First-principles data

| Crystal | Space group | Theory | Remark | Top optical phonon [cm-1] |
|---|---|---|---|---|
| Co3 Ge1 Ru1 Si3 | R3, rhombohedral | PET-OMat-S (machine-learned potential) | without LO-TO splitting | 403 |
| InGa4As5 | R3m | GFN1-xTB (tight binding) | without LO-TO splitting | 256 |